{"formula": "La2Pd3AuSi4", "sg": "#115", "xc": "r²SCAN", "cell volume per atom [Å^3/atom]": 19}